Simulation summary

When the reaction O-H* + Hf(NMe2)4 → O-Hf(NMe2)3* + HNMe2 (Hf(NMe2)4 = tetrakis(dimethylamido)hafnium) at a full inhibitor layer of dichlorodimethylsilane (bound by SiMe2Cl2 + H* → SiC2H6Cl* + HCl; 3.3 per nm²), less one molecule per cell, on amorphous HfO2 surface bearing 6.7 OH groups per nm² (1.19 nm² periodic slab model) is calculated with HSE06-D3(BJ)//r2SCAN+rVV10 (remark: not checked against measurements; one patch of a glass that a learned potential made; the top may be a constrained point on the way into the layer), the transition-state energy relative to the separated reactants is -0.33 eV, the Ea from the adsorbed state is 0.54 eV and the ΔE‡ shift of the TS level by the inhibitor (inhibited − uninhibited, best site on each) is 1.72 eV.
We ran r2SCAN+rVV10 on the reaction Ru(EtCp)2 → C14H17Ru* + H* (by C-H scission; Ru(EtCp)2 = bis(ethylcyclopentadienyl)ruthenium) at a full inhibitor layer of 1,3-diisopropylimidazol-2-ylidene (bound by IiPr → IiPr*; 1.3 per nm²) on bare Cu(111) (1.48 nm² cell) (remark: not checked against measurements) and found that its transition-state energy relative to the separated reactants is 1.37 eV, its Ea from the adsorbed state is 2.18 eV, its ΔE‡ shift of the TS level by the inhibitor (inhibited − uninhibited, best site on each) is 1.41 eV and its ΔE, separated reactants → adsorbed products is 0.63 eV.
We ran optB88-vdW//r2SCAN+rVV10 on the reaction Hf(NMe2)4 → C8H23HfN4* + H* (by C-H scission; Hf(NMe2)4 = tetrakis(dimethylamido)hafnium) at a full inhibitor layer of p-toluidine (bound by toluidine → C7H8N* + ½ H2; 1.9 per nm²) on bare Ru(0001) (1.57 nm² cell) (remark: not checked against measurements; an unconfirmed saddle) and found that its transition-state energy relative to the separated reactants is 0.61 eV, its Ea from the adsorbed state is 1.62 eV and its ΔE‡ shift of the TS level by the inhibitor (inhibited − uninhibited, best site on each) is 3.33 eV.
We ran r2SCAN+rVV10 on the reaction [C8H17S]* + Mo(CO)6 → [C8H17S]Mo(CO)5* + CO at a full inhibitor layer of 1-octanethiol (bound by OctSH → C8H17S* + ½ H2; 5.6 per nm²) on bare TiN(100) (1.78 nm² cell) (remark: not checked against measurements; from a constrained structure, not a true saddle) and found that its transition-state energy relative to the separated reactants is 9.23 eV and its Ea from the adsorbed state is 9.54 eV.
We ran optB88-vdW//r2SCAN+rVV10 on the reaction CoCp(CO)2 → Co(CO)2* + C5H5* (CoCp(CO)2 = dicarbonyl(cyclopentadienyl)cobalt) at a full inhibitor layer of acetylacetone (enol) (bound by Hacac → C5H7O2* + ½ H2; 2.7 per nm²) on bare Co(0001) (1.47 nm² cell) (remark: not checked against measurements; a higher saddle may lie on the way; an unconfirmed saddle; the inhibitors move aside, over an unknown barrier) and found that its transition-state energy relative to the separated reactants is 1.84 eV, its Ea from the adsorbed state is 2.50 eV and its ΔE‡ shift of the TS level by the inhibitor (inhibited − uninhibited, best site on each) is 3.91 eV.
When the reaction N-H* + SiHCl3 → N-SiHCl2* + HCl on amorphous Si3N4 with 4.3×10¹⁴ cm⁻² NH2 and 4.3×10¹⁴ cm⁻² NH (1.16 nm² periodic slab model) is calculated with ωB97M-V//r2SCAN+rVV10 with a CCSD(T) cluster correction (remark: r2SCAN+rVV10 missed its lab check on barriers; a lower path may exist; an adduct forms first, over the path's highest saddle; its edge-sharing tetrahedra may be unusually reactive; one patch of a glass that a learned potential made; the slab has a lower form), the transition-state energy (relative to the separated reactants, after an earlier step) is -0.27 eV.
We ran optB88-vdW//r2SCAN+rVV10 on the reaction O-H* + Mn(iPr-amd)2 → O-Mn(iPr-amd)* + HiPr-amd (Mn(iPr-amd)2 = bis(N,N'-diisopropylacetamidinato)manganese) at a full inhibitor layer of (dimethylamino)trimethylsilane (bound by SiMe3(NMe2) + H* → SiC3H9* + C2H7N; 0.7 per nm²) on methylated amorphous SiO2 with 2.8 Si-CH3/nm² and 1.4 OH/nm² (model of SiOCH) (1.45 nm² periodic slab model) (remark: not checked against measurements; from a constrained structure, not a true saddle; one patch of a glass that a learned potential made; the slab may have a lower form) and found that its transition-state energy relative to the separated reactants is -1.11 eV and its Ea from the adsorbed state is 0.30 eV.
When the reaction Ru(dmpd)* + H2 → RuH* + Hdmpd on hydroxylated monoclinic ZrO2(-111), with 4.5 bridging OH per nm², carrying the product of O-H* + Ru(dmpd)2 → O-Ru(dmpd)* + Hdmpd (1.33 nm² cell) is calculated with optB88-vdW//r2SCAN+rVV10 (remark: not checked against measurements; the precursor's own reaction is doubtful), the transition-state energy relative to the separated reactants is 0.55 eV, the ΔE, separated reactants → adsorbed products is 0.23 eV and the energy of the separated products relative to the separated reactants, with surface annealing is 3.00 eV.
We ran optB88-vdW//r2SCAN+rVV10 on the reaction Ta(NtBu)(NMe2)3 → C10H26N4Ta* + H* (by C-H scission; Ta(NtBu)(NMe2)3 = (tert-butylimido)tris(dimethylamido)tantalum) at a full inhibitor layer of aniline (bound by aniline → C6H6N* + ½ H2; 2.7 per nm²), less one molecule per cell, on bare (110) face of tungsten (1.48 nm² periodic slab model) (remark: not checked against measurements) and found that its transition-state energy relative to the separated reactants is -0.49 eV, its ΔE‡ shift of the TS level by the inhibitor (inhibited − uninhibited, best site on each) is 2.78 eV and its ΔE, separated reactants → adsorbed products is -1.27 eV.
We ran r2SCAN+rVV10 on the reaction [C2H3O2]* + MoO2Cl2 → Cl* + [C2H3O2]MoO2Cl* at a full inhibitor layer of acetic acid (bound by AcOH + OH* → C2H3O2* + H2O; 4.1 per nm²), less one molecule per cell, on amorphous MoO3 with 4.1 OH per nm² (a model of molybdenum's native oxide) (1.46 nm² cell) (remark: not checked against measurements; a structure isn't fully relaxed; from a constrained structure, not a true saddle; one patch of a glass that a learned potential made; the reference layer relaxed to a lower form) and found that its transition-state energy relative to the separated reactants is -0.01 eV and its Ea from the adsorbed state is 0.64 eV.
We ran RPBE//r2SCAN+rVV10 on the reaction Ru(cymene)(chd) → C16H21Ru* + H* (by C-H scission; Ru(cymene)(chd) = (1,3-cyclohexadiene)(p-cymene)ruthenium) on bare (110) face of molybdenum (1.12 nm² periodic slab model) (remark: r2SCAN+rVV10 missed its lab check on barriers; crowded by its periodic images) and found that its transition-state energy relative to the separated reactants is 0.49 eV.
We ran optB88-vdW//r2SCAN+rVV10 on the reaction Ru(tmm)(CO)3 → Ru(tmm)(CO)2* + CO* (Ru(tmm)(CO)3 = tricarbonyl(trimethylenemethane)ruthenium) at a full inhibitor layer of butanethiol (bound by BuSH → C4H9S* + H*; 4.4 per nm²) on bare NiSi(010), in the setting Pnma, whose b is the shortest axis (1.13 nm² cell) (remark: not checked against measurements; the slab has a lower form) and found that its transition-state energy relative to the separated reactants is 1.34 eV, its Ea from the adsorbed state is 2.10 eV, its ΔE‡ shift of the TS level by the inhibitor (inhibited − uninhibited, best site on each) is 2.48 eV and its ΔE, separated reactants → adsorbed products is 1.03 eV.
When the reaction Ru(acac)2(CO)2 → RuC12H14O6* (in which the surface's O-H bond parts; Ru(acac)2(CO)2 = bis(acetylacetonato)dicarbonylruthenium) on wz-CoO(0001) with 5.7 bridging OH nm⁻², as a model of the native oxide on cobalt (1.40 nm² periodic slab model) is calculated with HSE06-D3(BJ)//r2SCAN+rVV10 (remark: r2SCAN+rVV10 missed its lab check on barriers), the transition-state energy relative to the separated reactants is 0.00 eV.
When the reaction [C6H5N]H* + MoO2Cl2 → [C6H5N]MoOCl2(OH)* at a full inhibitor layer of aniline (bound by aniline → C6H6N* + H*; 3.6 per nm²) on clean CoSi2(111) terminated by a Si-Co-Si trilayer (1.10 nm² periodic slab model) is calculated with rev-vdW-DF2//r2SCAN+rVV10 (remark: not checked against measurements; an unconfirmed saddle), the transition-state energy relative to the separated reactants is 1.12 eV and the Ea from the adsorbed state is 1.64 eV.
When the reaction Ru(EtCp)* + H2 → RuH(EtCp)* + H* (with that H on an atom that held the fragment) on a-Ta2O5 at 4.7 OH nm⁻² with surface-bound O-Ru(EtCp)* from the Ru(EtCp)(dmpd) + O-H* ligand-exchange step with Hdmpd elimination (1.27 nm² periodic slab model) is calculated with r2SCAN+rVV10 (remark: not checked against measurements; one patch of a glass that a learned potential made; the precursor's own reaction is doubtful; the slab has a lower form), the transition-state energy relative to the separated reactants is 0.70 eV and the ΔE, separated reactants → adsorbed products is 0.04 eV.
When the reaction O-[C6H11]* + Ru(EtCp)2 → O-Ru(EtCp)* + [C6H11]EtCp (Ru(EtCp)2 = bis(ethylcyclopentadienyl)ruthenium) at a full inhibitor layer of 3-hexyne (bound by hexyne + H* → C6H11*; 2.8 per nm²) on Cu2O(100) with 5.6×10¹⁴ cm⁻² bridging OH (copper native oxide model) (1.43 nm² periodic slab model) is calculated with HSE06-D3(BJ)//r2SCAN+rVV10 (remark: not checked against measurements; from a constrained structure, not a true saddle), the transition-state energy relative to the separated reactants is 5.02 eV and the Ea from the adsorbed state is 5.77 eV.